Calculations on Zr incorporated on the Nb sublattice (Zr_Nb) (4-fold site) in Nb3S (space group C2) (substitution level 1/24) with HSE06 yield a substitution energy of -0.36 eV.

Calculations on Lu incorporated on the Ca sublattice (Lu_Ca) in CaV2O5 (space group P2_1/m) (substitution level 1/4) with HSE06 (remark: doubtful: it includes the strain energy of another functional's geometry) yield a substitution energy of -0.14 eV.